Task: estimate the r2SCAN with semicore states result for an In atom (bonded to 5 O at 2.09 to 2.23 Å) in amorphous oxide with a metal composition of In:Ga:Zn = 3:1:2 (pristine structure from quench run 3) (remark: such values missed their lab check, which had only other elements; a learned potential made the glass; the sign means little, as η is near 1).
Answer: nuclear quadrupole interaction constant C_Q(¹¹⁵In) -189 MHz

Task: estimate the LAK on r2SCAN geometries result for an In atom (bonded to 6 O; 3.62 Å from the defect) at an O vacancy (charge +2; the missing O was bonded to 2 Ga and 1 Zn; nearest metals Zn at 1.9 Å, Ga at 2.1 Å, Ga at 2.7 Å, In at 3.6 Å and Ga at 3.8 Å) in InGaZnO4 with an amorphous structure (remark: such values missed their lab check, which had only other elements; a learned potential made the glass; includes a lasting rearrangement of the glass).
Answer: nuclear quadrupole interaction constant C_Q(¹¹⁵In) -310 MHz

Task: estimate the LAK on r2SCAN geometries result for an In atom (bonded to 6 O; 3.86 Å from the defect) at an O vacancy (charge 0; the missing O was bonded to 1 In and 2 Ga; nearest metals Ga at 1.4 Å, Ga at 1.6 Å, In at 2.6 Å, In at 3.8 Å and In at 3.9 Å) in amorphous In-Ga-O with In:Ga = 1:1 (remark: such values missed their lab check, which had only other elements; a learned potential made the glass).
Answer: nuclear quadrupole interaction constant C_Q(¹¹⁵In) -177 MHz

Task: estimate the r²SCAN result for an In atom (bonded to 4 O; to 5 O without the defect; 3.42 Å from the defect) at interstitial H (charge +1; as a hydroxyl; nearest metals Ga at 2.3 Å, Ga at 2.5 Å, In at 2.7 Å, In at 3.1 Å and In at 3.3 Å) in amorphous In-Ga-O with In:Ga = 2:1 (remark: such values missed their lab check, which had only other elements; a learned potential made the glass; includes a lasting rearrangement of the glass).
Answer: nuclear quadrupole interaction constant C_Q(¹¹⁵In) 295 MHz and quadrupolar asymmetry parameter η_Q 0.81